Simulation summary

According to harmonic transition-state theory on RPBE//rev-vdW-DF2, the elementary step MoO$_{2}$Cl$_{2}$* → MoOCl$_{2}$* + O* on Si-terminated MoSi$_{2}$(112) (tetragonal phase) at an initial O* coverage of 7.3 nm⁻² (1.24 nm² cell) (remark: the layer has a lower arrangement that the search missed; the surface itself rearranges; may include a further rebuilding of the surface; only an estimate, as no saddle converged; may be too fast, as any rise to the separated fragments isn't counted) has a log10 of the unblocked reaction probability per gas-surface encounter at 300 °C (no blocking by the layer) of 0.0.
At the harmonic transition-state theory on optB88-vdW//rev-vdW-DF2 level, the decomposition of surface-bound H$_{2}$O to surface-bound OH and H on Rh(111) with 7.9 coadsorbed O atoms per nm² (1.01 nm² cell) (remark: the same calculation in rev-vdW-DF2 missed its lab check on clean surfaces' barriers; the barrier may be too high, as the path starts above the reactants' lowest state; the layer rearranges into a higher form than its reference, and a lower one may exist; the search may have missed a lower arrangement of the layer) shows a log10 of the unblocked reaction probability per gas-surface encounter at 300 °C (no blocking by the layer) of -16.1.
At the harmonic transition-state theory on rev-vdW-DF2 level, the reaction Ru(cymene)(chd)* → Ru(cyclo[CH2CHCHCHCHCH])(cymene)* + H* on Ru(0001) precovered with 3.8 NH per nm² (1.59 nm² cell, chd: 1,3-cyclohexadiene, cymene: p-cymene) (remark: this method missed its lab check on clean surfaces' barriers; any barrier to entering the layer is left out; may be too fast, as any rise to the separated fragments isn't counted) shows a log10 of the unblocked reaction probability per gas-surface encounter at 300 °C (no blocking by the layer) of -2.4.
At the harmonic transition-state theory on RPBE//rev-vdW-DF2 level, the reaction SiH2F2* → SiH2F* + F* on Ir(211) (remark: it probably has a faster way to split) shows a log10 of the reactive sticking coefficient at 300 °C of -11.8.
According to harmonic transition-state theory on rev-vdW-DF2, the decomposition of surface-bound SiH$_{4}$ to surface-bound SiH$_{3}$ and H on Mo(110) with 10.7 coadsorbed F atoms per nm² (1.12 nm² cell) (remark: this method missed its lab check on clean surfaces' barriers; the layer has a lower arrangement that the search missed; the layer rearranges into a higher form than its reference, and a lower one may exist) has a log10 of the unblocked reaction probability per gas-surface encounter at 300 °C (no blocking by the layer) of 0.0.
According to harmonic transition-state theory on RPBE//rev-vdW-DF2, the reaction Al(C2H5)3* → Al(C2H5)2* + C2H5* on Al-terminated θ-CuAl2(001) precovered with 2.2 dmap per nm² (1.83 nm² cell, dmap: 1-dimethylamino-2-propoxide) (remark: the layer rearranges into a higher form than its reference, and a lower one may exist; may be too fast, as any rise to the separated fragments isn't counted) has a log10 of the unblocked reaction probability per gas-surface encounter at 300 °C (no blocking by the layer) of -19.1.